DFT results

* MgIn2Se4 in I-42m: DFT-HSE06 computed smallest valence-to-conduction band separation at the same k-point 1.99 eV
* AlZrGe2N5 in R3m: DFT-r2SCAN mass density 5.48 g/cm3, cohesive energy per atom 5.34 eV atom⁻¹